At the r2SCAN level, PdSi64 [P-43m] shows a density of 2.43 g/cm³, an energy above competing phases of 27 meV/atom and a cohesive energy of 4.65 eV/atom.

According to r2SCAN, β-Li3N [P63/mmc] has a density of 1.71 g/cm³ and an energy above competing phases of 15 meV/atom. Experimentally, Li3N (hexagonal, P6/mmm) has a density of 1.27 g/cm³ (298 K).

At the r2SCAN+rVV10 level, strontium pernitride [I4/mmm] shows a density of 4.21 g/cm³, a cohesive energy of 4.58 eV/atom and a states at Fermi level of 0.057 per eV per atom.

According to r2SCAN+U, MgFeV4O12 [C2/c] has a density of 3.18 g/cm³ and an energy above competing phases of 18 meV/atom.

According to r2SCAN+rVV10, GaGeAsSe [P63mc] has a density of 5.02 g/cm³, an energy above competing phases of 23 meV/atom and a cohesive energy of 3.57 eV/atom.

According to r2SCAN+U, MoBO3 [C2/c] has a density of 5.64 g/cm³ and an energy above competing phases of 119 meV/atom.

At the r2SCAN+rVV10 level, HgIn2Te4 [I-42m] shows a density of 6.38 g/cm³ and a cohesive energy of 2.67 eV/atom. In experiments on HgIn2Te4 (defect chalcopyrite, I-4), the density is 6.3 g/cm³ (structure assignment marked uncertain).

At the r2SCAN level, KNa3Ta2W2O12 [R-3m] shows a density of 7.09 g/cm³, an energy above competing phases of 20 meV/atom, a cohesive energy of 6.09 eV/atom and a states at Fermi level of 0.15 per eV per atom.

According to r2SCAN, LiCoAs [P4/nmm] has a density of 5.44 g/cm³, an energy above competing phases of -9 meV/atom and a states at Fermi level of 0.54 per eV per atom.

At the r2SCAN+D4 level, Y3C2 [P-3m1] shows a density of 4.59 g/cm³, an energy above competing phases of 10 meV/atom and a states at Fermi level of 0.34 per eV per atom.

According to r2SCAN+rVV10, Ac2CuSbSe5 [Pnma] has a density of 7.30 g/cm³, an energy above competing phases of -3 meV/atom and a cohesive energy of 4.57 eV/atom.

At the r2SCAN level, Sr8Mg2NiPt [Imm2] shows a density of 3.73 g/cm³, an energy above competing phases of 72 meV/atom, a cohesive energy of 2.52 eV/atom and a states at Fermi level of 0.74 per eV per atom.

According to r2SCAN, magnesium cobaltite [Pnma] has a density of 5.77 g/cm³, an energy above competing phases of 67 meV/atom and a cohesive energy of 4.99 eV/atom.

According to r2SCAN+U, InMoO3 [R-3] has a density of 6.88 g/cm³.

According to rev-vdW-DF2, sulfurous anhydride [Aea2] has a density of 1.99 g/cm³ and an energy above competing phases of -88 meV/atom. Experimentally, SO2 (phase not stated) has a density of 1.9 g/cm³.

At the r2SCAN level, Na2Pt3Pb5 [Cmc21] shows a density of 11.55 g/cm³, an energy above competing phases of 27 meV/atom, a cohesive energy of 3.64 eV/atom and a states at Fermi level of 0.47 per eV per atom.

At the r2SCAN+rVV10 level, K2HgTe [Fm-3m] shows a density of 4.90 g/cm³, an energy above competing phases of 1 meV/atom and a cohesive energy of 2.17 eV/atom.

According to r2SCAN+rVV10, K6ScHf2Te6Cl3 [P-31m] has a density of 4.55 g/cm³, an energy above competing phases of 26 meV/atom, a cohesive energy of 3.89 eV/atom and a states at Fermi level of 0.32 per eV per atom.

At the r2SCAN level, CaLaPt [P4/mmm] shows a density of 6.22 g/cm³, an energy above competing phases of 8 meV/atom, a cohesive energy of 4.78 eV/atom and a states at Fermi level of 0.69 per eV per atom.

At the r2SCAN level, SrCaCo2N2 [Pmmm] shows a density of 4.69 g/cm³, an energy above competing phases of 16 meV/atom and a cohesive energy of 4.45 eV/atom.

At the PBEsol level, Cd4InO5 [I4/m] shows a density of 8.12 g/cm³, an energy above competing phases of 65 meV/atom and a states at Fermi level of 0.09 per eV per atom.

At the r2SCAN level, LaPt4Cu [P-6m2] shows a density of 15.02 g/cm³, an energy above competing phases of 14 meV/atom, a cohesive energy of 5.87 eV/atom and a states at Fermi level of 0.83 per eV per atom.

At the r2SCAN level, Sc2Pt6Zn11 [R-3m] shows a density of 11.29 g/cm³, an energy above competing phases of 111 meV/atom, a cohesive energy of 3.62 eV/atom and a states at Fermi level of 0.38 per eV per atom.

According to r2SCAN, KBaYS3 [C2/m] has a density of 3.55 g/cm³, an energy above competing phases of 44 meV/atom and a cohesive energy of 4.87 eV/atom.